Computed values

Cs3Rb2AuSb2 (R-3m) by DD-PBE0 -> theoretical band gap 1.53 eV
(110)-oriented Sc₂HfPd₃Ge₃ surface (No. 38), 7.3 Å film by r²SCAN -> theoretical band gap 0.00 eV
(111)-oriented thallous chloroplatinate surface (No. 225), 5.6 Å film by HSE12s -> theoretical band gap 3.35 eV
(110)-oriented Co₂Pt surface (No. 139), 3.7 Å film by HISS -> theoretical band gap 0.00 eV
(010)-oriented zinc metatitanate surface (No. 36), 13.7 Å film by GGA-PBEsol -> theoretical band gap 2.43 eV [measured: bulk ZnTiO3 (R-3): band gap = 3.06 eV]
FrAuSe (Cmcm), (100) surface, 3.6 Å film by HSE06 -> theoretical band gap 2.10 eV
(100)-oriented PdCuAsO surface (No. 129), 7.8 Å film by vdW-DF3-opt1 -> theoretical band gap 0.00 eV
(010)-oriented In₃GaPAs₃ surface (No. 8), 10.5 Å film by HSEsol -> theoretical band gap 1.44 eV
Mn3Co4Ga (I4/mmm), (100) surface, 6.0 Å film by GGA-PBEsol -> theoretical band gap 0.00 eV
LaAlO3 (C2/c) by HSE06 -> theoretical band gap 6.21 eV [measured: LaAlO3 (perovskite, R-3c): band gap = 5.6 eV]
(100)-oriented Ti₂PdSi₂ surface (No. 127), 6.2 Å film by HSE06 -> theoretical band gap 0.00 eV
(10-11)-oriented La₂PtAl₆Si₄ surface (No. 166), 7.2 Å film by HSE06 -> theoretical band gap 0.00 eV